Crystal & Space group & Functional & Result \\
\hline
PdNiSi$_{2}$ (palladium nickel silicide) & Pmm2, no. 25 & DFT-LDA & density of states within about 0.2 eV of the Fermi energy 0.288 states/eV per atom; mean Fermi speed 6.138 10⁵ m/s \\
Ga$_{2}$NP & P3m1, no. 156 & PBEsol+D3 & density of states within about 0.2 eV of the Fermi energy 0.082 states/eV per atom \\